Pb2Ge2SSeTe2 (Pmm2) was studied in optB88-vdW (remark: doubtful: it includes the strain energy of another functional's geometry), where its E_mix (ref. Pb₄SSeTe₂ and Ge₄SSeTe₂, both Pmm2) equals 36.38 meV per atom. Pb3GeSSeTe2 (Pmm2) was studied in GGA-PBE (remark: doubtful: the cell and its end members may not have kept one structure), where its E_mix (ref. Pb₄SSeTe₂ and Ge₄SSeTe₂, both Pmm2) equals 6.478 meV per atom.